We ran B3LYP-D4/C-PCM on the second transition state of HF-induced Si-Si bond cleavage in the Si cluster model Si(OH)3-SiH(SiH3)2 in aqueous solution (3 further explicit waters, etchant at 1 mol/L, associative path; at this point: Si-Si breaks) and found that its interatomic distance r(Si-Si) for the bond to the departing group is 3.106 angstrom and its imaginary frequency (absolute value) is 105 1/cm.